Calculated properties

With DFT (PBE), we obtain for Al3NP2 (P3m1, no. 156) (biaxial ε_∥ = -1.5%, (0001) plane) a strain perpendicular to the (0001) plane of 0.763 %. Calculations on Sn2Sb2Te5 (R3m, no. 160) (biaxial ε_∥ = -1%, (0001) plane) with r2SCAN+rVV10 yield a strain perpendicular to the (0001) plane of 1.101 %.